First-principles data

With transition-state theory on PBE0-D3(BJ), we obtain for the gas-phase reaction Rh(Me-amd)(cod) + NH3 → Rh(NH2)(cod) + HMe-amd (Me-amd: N,N'-dimethylacetamidinato, cod: 1,5-cyclooctadiene) (remark: not checked against measurements; the saddle lies below the separated products; the reactants first form a complex; the barrier from the reactants' complex may be much higher) a log10 of the rate per molecule in s⁻¹ at a co-reactant partial pressure of 100 Pa and 200 °C of -5.6, a log10 of the rate per molecule in s⁻¹ at a co-reactant partial pressure of 100 Pa and 300 °C of -3.0 and a log10 of the rate per molecule in s⁻¹ at a co-reactant partial pressure of 100 Pa and 400 °C of -1.1.
With transition-state theory on ωB97M(2)//PBE0-D3(BJ), we obtain for the gas-phase reaction SeMe2 + H2O → SeMe(OH) + CH4 (remark: not checked against measurements; the barrier from the reactants' complex may be much higher) a log10 of the rate per molecule in s⁻¹ at a co-reactant partial pressure of 100 Pa and 200 °C of -36.4, a log10 of the rate per molecule in s⁻¹ at a co-reactant partial pressure of 100 Pa and 300 °C of -29.5 and a log10 of the rate per molecule in s⁻¹ at a co-reactant partial pressure of 100 Pa and 400 °C of -24.6.
Calculations on the gas-phase reaction Rh(MeCp)(CO)2 + H2 → RhH(CO)2 + MeCpH with transition-state theory on ωB97M(2)//PBE0-D3(BJ) (remark: not checked against measurements; the saddle lies below the separated products; oxidative addition wasn't searched) yield a log10 of the rate per molecule in s⁻¹ at a co-reactant partial pressure of 100 Pa and 200 °C of -14.2, a log10 of the rate per molecule in s⁻¹ at a co-reactant partial pressure of 100 Pa and 300 °C of -11.0 and a log10 of the rate per molecule in s⁻¹ at a co-reactant partial pressure of 100 Pa and 400 °C of -8.8.
Calculations on the gas-phase reaction AlEt2Cl + NH3 → AlEtCl(NH2) + C2H6 with transition-state theory on r²SCAN-D4//PBE0-D3(BJ) (remark: not checked against measurements; the barrier from the reactants' complex may be much higher) yield a log10 of the rate per molecule in s⁻¹ at a co-reactant partial pressure of 100 Pa and 200 °C of 2.8, a log10 of the rate per molecule in s⁻¹ at a co-reactant partial pressure of 100 Pa and 300 °C of 2.7 and a log10 of the rate per molecule in s⁻¹ at a co-reactant partial pressure of 100 Pa and 400 °C of 2.7.